First-principles data

Within PBE, a (100)-oriented surface of B27 TiSi (16.3 Å slab) is found to have a surface formation energy of 2.3 J/m2.